Formula; Symmetry; System; Theory; Remark; Defect formation energy [eV]
Y6InTe5; C2/m; point defect V_Y^× (site 1 of 2), pure-element reservoirs, 36-atom supercell; SevenNet-l3i5 (machine-learned potential); -; 1.06
elpasolite Cs2NaBiCl6; -; point defect V_Cl^×, pure-element reservoirs, 30-atom supercell; SevenNet-l3i5 (machine-learned potential); -; 1.98
Sr2Rh3PdGe4; P-4m2; point defect H_i^×, pure-element reservoirs, 30-atom supercell; GGA-PBEsol; -; 0.07
TaIrCo6; P4/mmm; point defect Ta_Ir^×, pure-element reservoirs, 32-atom supercell; GGA-PBEsol; -; -1.47
Sr3ZnN; Pm-3m; neutral N vacancy, 35-atom cell, from the pure elements; rev-vdW-DF2; doubtful: it includes the strain energy of another functional's geometry; 1.44
WMo3Se7Te; Pm; point defect W_Mo^× (next to 6 Se), pure-element reservoirs, 24-atom supercell; MACE-MPA-0 (machine-learned potential); doubtful: it includes the strain energy of another functional's geometry; 0.34
In2GaAlN4; Amm2; neutral N vacancy (next to 2 Ga and 2 In), 32-atom cell, from the pure elements; PET-OMat-S (machine-learned potential); -; 1.47
LaCoZn; P31m; neutral La vacancy, 27-atom cell, from the pure elements; HSE; doubtful: it includes the strain energy of another functional's geometry; 3.32
Fe3Si; P4/mmm; neutral Si vacancy, 32-atom cell, Fe-rich; LDA; -; 2.21
In4Ga3AlSe8; P-42m; point defect V_Se^× (next to 1 Al and 1 Ga), pure-element reservoirs, 32-atom supercell; r²SCAN; -; 2.57
HgZn7S4Te4; P3m1; point defect Cu_i^×, pure-element reservoirs, 48-atom supercell; SCAN+rVV10; doubtful: it includes the strain energy of another functional's geometry; 0.93
HfZrTaSi6; P2; point defect Hf_Ta^×, pure-element reservoirs, 36-atom supercell; HSE; doubtful: it includes the strain energy of another functional's geometry; 0.19
K4CdBr6; R-3c; point defect V_Cd^×, pure-element reservoirs, 44-atom supercell; HSE; doubtful: it includes the strain energy of another functional's geometry; 5.79
VW3; Fm-3m; point defect W_V^×, 32-atom host supercell, W-rich regime; PET-MAD-S 1.6 (machine-learned potential); -; -0.04
Rb2VCl5Br; I4mm; point defect v_Br^×, pure-element reservoirs, 36-atom supercell; r²SCAN; doubtful: the run may have ended in a false, metastable or unconverged electronic or spin state; 0.29
Ti3RuCu2; P4/mmm; neutral Ru vacancy, 24-atom cell, from the pure elements; GGA-PBEsol; -; 2.72
HfZrV4; F-43m; point defect v_V^×, pure-element reservoirs, 24-atom supercell; GGA-PBEsol; -; 2.02
Li2TlAlSe4; I-4; neutral Li vacancy (site 2 of 2), 32-atom cell, from the pure elements; r²SCAN+D4; -; 3.60
Mg2Pb2Se3Te; P1; point defect Mg_Pb^× (next to 5 Se and 1 Te), pure-element reservoirs, 32-atom supercell; BLYP+D3; doubtful: it includes the strain energy of another functional's geometry; -1.51
NbFeCo4; F-43m; point defect V_Co^×, pure-element reservoirs, 24-atom supercell; r²SCAN; doubtful: it includes the strain energy of another functional's geometry; 0.94
Mn6BGe2; P31m; point defect V_Ge^×, pure-element reservoirs, 27-atom supercell; LDA; doubtful: it includes the strain energy of another functional's geometry; 3.72
Si2GeSn; Pmm2; point defect V_Si^× (next to 2 Ge and 2 Si), +1.5% equibiaxial strain parallel to (001) ({001} of the underlying tetragonal lattice), 32-atom simulation cell, pure elements as reservoirs; MACE-MPA-0 (machine-learned potential); -; 1.78
Cd4HgS3Te2; Cm; neutral Hg-on-Te antisite (next to 2 Cd and 2 Hg), 30-atom cell, from the pure elements; r²SCAN; -; 1.80
TaNb2WS8; Imm2; point defect V_S^× (site 1 of 4), pure-element reservoirs, 24-atom supercell; PET-OMat-S (machine-learned potential); doubtful: it includes the strain energy of another functional's geometry; 3.56
La2Ir3ZnGe4; C222; neutral Ir vacancy (5-fold site), 30-atom cell, from the pure elements; PET-OMat-S (machine-learned potential); -; 1.20
Ti3Nb3C2N4; Pm; neutral N vacancy (next to 5 Nb and 1 Ti), 24-atom cell, from the pure elements; BLYP; doubtful: it includes the strain energy of another functional's geometry; 1.79
ScZrTiAl; P4/nmm; point defect Zr_Ti^×, pure-element reservoirs, 32-atom supercell; r²SCAN; -; -0.01
Sc4In2AlN7; C2/m; point defect V_N^× (next to 2 Al, 2 In and 2 Sc), pure-element reservoirs, 42-atom supercell; r²SCAN+D3(BJ)-ATM; -; 2.98
LaZrNi8B2; P6/mmm; point defect V_B^×, pure-element reservoirs, 36-atom supercell; vdW-DF; doubtful: it includes the strain energy of another functional's geometry; 0.43
Pd2AgZn; P4/mmm; point defect Ag_Pd^×, pure-element reservoirs, 32-atom supercell; PET-MAD-S 1.6 (machine-learned potential); -; 0.60
W2Ir5Pt; Amm2; point defect V_Pt^×, pure-element reservoirs, 32-atom supercell; r²SCAN-L; doubtful: it includes the strain energy of another functional's geometry; 1.44
Ni3Cu; C2/m; neutral Ni vacancy (next to 4 Cu and 8 Ni), 36-atom cell, Cu-rich; PET-OMat-S (machine-learned potential); -; 1.40